With r²SCAN, we obtain for Ge4PtRh3 in Pm a theoretical E_gap with SO coupling of 0.00 eV.
Calculations on As2BiCa2 in P4/mbm with HSE06 yield a theoretical E_gap with SO coupling of 0.00 eV.
Calculations on In4PtY5 in P4/mmm with r²SCAN yield a theoretical E_gap with SO coupling of 0.00 eV.
With r²SCAN, we obtain for AgAuCu2 in Cm a theoretical E_gap with SO coupling of 0.00 eV.
Calculations on Bi4LaTh3 in Cmmm with r²SCAN+rVV10 yield a theoretical E_gap with SO coupling of 0.00 eV.
Calculations on MnPtAl in P63/mmc with r²SCAN yield a theoretical E_gap with SO coupling of 0.00 eV.
Calculations on LiNiPa2S5 in Cmc2_1 with r²SCAN yield a theoretical E_gap with SO coupling of 0.00 eV.
With HSE06, we obtain for Bi2CNb2 in R-3m a theoretical E_gap with SO coupling of 0.00 eV.
With HSE06, we obtain for ScTe3Zr in C2/m a theoretical E_gap with SO coupling of 0.00 eV.
With r²SCAN, we obtain for Ir9PtRh2 in P4/mmm a theoretical E_gap with SO coupling of 0.00 eV.
With r²SCAN, we obtain for BMg2Pt4 in Cmmm a theoretical E_gap with SO coupling of 0.00 eV.
Calculations on BaPd2Sn2 in C2/m with r²SCAN yield a theoretical E_gap with SO coupling of 0.00 eV.
With r²SCAN+rVV10, we obtain for CaHfSb2 in R-3m a theoretical E_gap with SO coupling of 0.00 eV.
With HSE06, we obtain for Hg3Tl4O2 in C2/m a theoretical E_gap with SO coupling of 0.00 eV.
Calculations on RhSbSr in P2_1/c with HSE06 yield a theoretical E_gap with SO coupling of 0.00 eV.
With r²SCAN+rVV10, we obtain for In5Ga2Bi5 in C2/m a theoretical E_gap with SO coupling of 0.00 eV.